Simulation summary

PBEsol on HSE06 geometries predicts that Ge on Al's site next to Zr on Al's site in alpha-Al2O3 (R-3c) (charge +1, spin 1/2, about C3 symmetry, nucleus: O with 2 Al at 1.82 to 1.83 Å and 1 Zr at 2.08 Å, 2.34 Å from the atom with the most spin, mean of 3 alike) (remark: this charge is never the stable one; the sign means little, as η is near 1) has an eQV_zz/h at the ¹⁷O nucleus of -2.33 MHz.